Calculated properties

At the r2SCAN + SOC level, p-type conduction in TiZrCa<sub>2</sub>Ge<sub>2</sub>O<sub>10</sub> (P-1, #2) shows a Seebeck coefficient at 900 K (doping 1e+18 per cm³) of 824 μV/K, a Seebeck coefficient at 900 K (doping 1e+19 per cm³) of 626 μV/K, a Seebeck coefficient at 900 K (doping 1e+20 per cm³) of 428 μV/K and a Seebeck coefficient at 900 K (doping 1e+21 per cm³) of 235 μV/K. At the r2SCAN + SOC level, p-type conduction in barium scandium oxide Ba<sub>2</sub>Sc<sub>2</sub>O<sub>5</sub> (Pbam, #55) (remark: The holes are so heavy that they may hop rather than move in bands, which the calculation assumes) shows a Seebeck coefficient at 900 K (doping 1e+18 per cm³) of 812 μV/K, a Seebeck coefficient at 900 K (doping 1e+19 per cm³) of 614 μV/K, a Seebeck coefficient at 900 K (doping 1e+20 per cm³) of 416 μV/K and a Seebeck coefficient at 900 K (doping 1e+21 per cm³) of 215 μV/K. At the r2SCAN + SOC level, electrons in the conduction band of kesterite ZnAg<sub>2</sub>SiSe<sub>4</sub> shows a Seebeck coefficient at 900 K (doping 1e+18 per cm³) of -393 μV/K, a Seebeck coefficient at 900 K (doping 1e+19 per cm³) of -206 μV/K and a Seebeck coefficient at 900 K (doping 1e+20 per cm³) of -73 μV/K. At the r2SCAN + SOC level, electrons in the conduction band of AlCuSiSe<sub>4</sub> (I-4, #82) shows a Seebeck coefficient at 900 K (doping 1e+18 per cm³) of -712 μV/K, a Seebeck coefficient at 900 K (doping 1e+19 per cm³) of -514 μV/K, a Seebeck coefficient at 900 K (doping 1e+20 per cm³) of -318 μV/K and a Seebeck coefficient at 900 K (doping 1e+21 per cm³) of -148 μV/K. At the r2SCAN + SOC level, holes in InGa7Sb8 (F-43m) (remark: The undoped crystal's own electrons and holes change the coefficient by 10 μV/K or more up to 10¹⁸ per cm³ at 300 K, up to 10¹⁹ at 600 K and up to 10¹⁹ at 900 K, and the second set's often at heavier doping and lower temperature too. Those values, of which some even have their sign reversed, hang on the gap, and on giving electrons and holes the same relaxation time. r2SCAN usually makes a gap too narrow. HSE06 gives these bands a gap of 0.42 eV) shows a Seebeck coefficient at 900 K (doping 1e+18 per cm³) of -88 μV/K, a Seebeck coefficient at 900 K (doping 1e+19 per cm³) of 99 μV/K and a Seebeck coefficient at 900 K (doping 1e+20 per cm³) of 174 μV/K. According to HSE06 + SOC, electrons in ScAlCO (R-3m) has a Seebeck coefficient at 900 K (doping 1e+18 per cm³) of -666 μV/K, a Seebeck coefficient at 900 K (doping 1e+19 per cm³) of -490 μV/K, a Seebeck coefficient at 900 K (doping 1e+20 per cm³) of -294 μV/K and a Seebeck coefficient at 900 K (doping 1e+21 per cm³) of -108 μV/K. According to r2SCAN + SOC, electrons in the conduction band of AlCsSiO<sub>4</sub> (Pna2<sub>1</sub>, #33) has a Seebeck coefficient at 900 K (doping 1e+18 per cm³) of -530 μV/K, a Seebeck coefficient at 900 K (doping 1e+19 per cm³) of -333 μV/K and a Seebeck coefficient at 900 K (doping 1e+20 per cm³) of -152 μV/K. At the HSE06 + SOC level, electrons in RhB (P63/mmc) shows a Seebeck coefficient at 900 K (doping 1e+18 per cm³) of 0 μV/K, a Seebeck coefficient at 900 K (doping 1e+19 per cm³) of 0 μV/K, a Seebeck coefficient at 900 K (doping 1e+20 per cm³) of 0 μV/K and a Seebeck coefficient at 900 K (doping 1e+21 per cm³) of 0 μV/K. According to r2SCAN + SOC, electrons in K2PtH4 (P42/mnm) has a Seebeck coefficient at 900 K (doping 1e+18 per cm³) of -740 μV/K, a Seebeck coefficient at 900 K (doping 1e+19 per cm³) of -541 μV/K, a Seebeck coefficient at 900 K (doping 1e+20 per cm³) of -344 μV/K and a Seebeck coefficient at 900 K (doping 1e+21 per cm³) of -158 μV/K. According to HSE06 + SOC, electrons in the conduction band of calcium antimonide Ca<sub>2</sub>Sb (I4/mmm, #139) has a Seebeck coefficient at 900 K (doping 1e+18 per cm³) of -188 μV/K, a Seebeck coefficient at 900 K (doping 1e+19 per cm³) of -218 μV/K, a Seebeck coefficient at 900 K (doping 1e+20 per cm³) of -226 μV/K and a Seebeck coefficient at 900 K (doping 1e+21 per cm³) of -90 μV/K. At the HSE06 + SOC level, holes in Au7P10I (P-31m) shows a Seebeck coefficient at 900 K (doping 1e+18 per cm³) of 126 μV/K, a Seebeck coefficient at 900 K (doping 1e+19 per cm³) of 486 μV/K, a Seebeck coefficient at 900 K (doping 1e+20 per cm³) of 305 μV/K and a Seebeck coefficient at 900 K (doping 1e+21 per cm³) of 108 μV/K. At the HSE06 + SOC level, holes in CdGeAsP (I212121) shows a Seebeck coefficient at 900 K (doping 1e+18 per cm³) of 630 μV/K, a Seebeck coefficient at 900 K (doping 1e+19 per cm³) of 435 μV/K, a Seebeck coefficient at 900 K (doping 1e+20 per cm³) of 254 μV/K and a Seebeck coefficient at 900 K (doping 1e+21 per cm³) of 116 μV/K. At the HSE06 + SOC level, electrons in the conduction band of Bi<sub>2</sub>Ba<sub>3</sub>TeO<sub>9</sub> (P-3c1, #165) shows a Seebeck coefficient at 900 K (doping 1e+18 per cm³) of -558 μV/K, a Seebeck coefficient at 900 K (doping 1e+19 per cm³) of -361 μV/K, a Seebeck coefficient at 900 K (doping 1e+20 per cm³) of -177 μV/K and a Seebeck coefficient at 900 K (doping 1e+21 per cm³) of -61 μV/K. According to HSE06 + SOC, electrons in the conduction band of thallium zirconium sulfide Tl<sub>2</sub>ZrS<sub>3</sub> (P2<sub>1</sub>/m, #11) has a Seebeck coefficient at 900 K (doping 1e+18 per cm³) of -702 μV/K, a Seebeck coefficient at 900 K (doping 1e+19 per cm³) of -506 μV/K, a Seebeck coefficient at 900 K (doping 1e+20 per cm³) of -312 μV/K and a Seebeck coefficient at 900 K (doping 1e+21 per cm³) of -135 μV/K. At the HSE06 + SOC level, holes in BaGaSnH (P3m1) shows a Seebeck coefficient at 900 K (doping 1e+18 per cm³) of 344 μV/K, a Seebeck coefficient at 900 K (doping 1e+19 per cm³) of 288 μV/K and a Seebeck coefficient at 900 K (doping 1e+20 per cm³) of 155 μV/K. At the r2SCAN + SOC level, electrons in the conduction band of CrVO4-type indium phosphate shows a Seebeck coefficient at 900 K (doping 1e+18 per cm³) of -514 μV/K, a Seebeck coefficient at 900 K (doping 1e+19 per cm³) of -318 μV/K and a Seebeck coefficient at 900 K (doping 1e+20 per cm³) of -140 μV/K. According to HSE06 + SOC, electrons in the conduction band of Cu<sub>2</sub>Bi<sub>2</sub>O<sub>2</sub>TeS (P4mm, #99) has a Seebeck coefficient at 900 K (doping 1e+18 per cm³) of 12 μV/K, a Seebeck coefficient at 900 K (doping 1e+19 per cm³) of -38 μV/K, a Seebeck coefficient at 900 K (doping 1e+20 per cm³) of -156 μV/K and a Seebeck coefficient at 900 K (doping 1e+21 per cm³) of -88 μV/K. According to HSE06 + SOC, electrons in the conduction band of MgCu<sub>2</sub>SiSe<sub>3</sub>S (Cm, #8) has a Seebeck coefficient at 900 K (doping 1e+18 per cm³) of -443 μV/K, a Seebeck coefficient at 900 K (doping 1e+19 per cm³) of -252 μV/K and a Seebeck coefficient at 900 K (doping 1e+20 per cm³) of -120 μV/K. According to r2SCAN + SOC, electrons in the conduction band of magnesium cadmium selenide MgCd<sub>3</sub>Se<sub>4</sub> (P-43m, #215) has a Seebeck coefficient at 900 K (doping 1e+18 per cm³) of -391 μV/K, a Seebeck coefficient at 900 K (doping 1e+19 per cm³) of -204 μV/K and a Seebeck coefficient at 900 K (doping 1e+20 per cm³) of -72 μV/K. According to r2SCAN + SOC, holes in RbTl(SO4)2 (R32) has a Seebeck coefficient at 900 K (doping 1e+18 per cm³) of 834 μV/K, a Seebeck coefficient at 900 K (doping 1e+19 per cm³) of 636 μV/K, a Seebeck coefficient at 900 K (doping 1e+20 per cm³) of 438 μV/K and a Seebeck coefficient at 900 K (doping 1e+21 per cm³) of 242 μV/K. According to HSE06 + SOC, p-type conduction in SnGe<sub>2</sub>O<sub>6</sub> (C2/c, #15) has a Seebeck coefficient at 900 K (doping 1e+18 per cm³) of 840 μV/K, a Seebeck coefficient at 900 K (doping 1e+19 per cm³) of 642 μV/K, a Seebeck coefficient at 900 K (doping 1e+20 per cm³) of 444 μV/K and a Seebeck coefficient at 900 K (doping 1e+21 per cm³) of 250 μV/K. At the HSE06 + SOC level, p-type conduction in magnesium cadmium zinc oxide MgCd<sub>2</sub>ZnO<sub>4</sub> (Imma, #74) shows a Seebeck coefficient at 900 K (doping 1e+18 per cm³) of 826 μV/K, a Seebeck coefficient at 900 K (doping 1e+19 per cm³) of 628 μV/K, a Seebeck coefficient at 900 K (doping 1e+20 per cm³) of 430 μV/K and a Seebeck coefficient at 900 K (doping 1e+21 per cm³) of 234 μV/K. At the r2SCAN + SOC level, p-type conduction in Cr<sub>2</sub>Sr<sub>6</sub>Li<sub>2</sub>ON<sub>8</sub> (P-1, #2) shows a Seebeck coefficient at 900 K (doping 1e+18 per cm³) of 803 μV/K, a Seebeck coefficient at 900 K (doping 1e+19 per cm³) of 605 μV/K, a Seebeck coefficient at 900 K (doping 1e+20 per cm³) of 406 μV/K and a Seebeck coefficient at 900 K (doping 1e+21 per cm³) of 208 μV/K. According to HSE06 + SOC, electrons in ScAsS3 (Pnma) has a Seebeck coefficient at 900 K (doping 1e+18 per cm³) of -666 μV/K, a Seebeck coefficient at 900 K (doping 1e+19 per cm³) of -467 μV/K, a Seebeck coefficient at 900 K (doping 1e+20 per cm³) of -266 μV/K and a Seebeck coefficient at 900 K (doping 1e+21 per cm³) of -52 μV/K.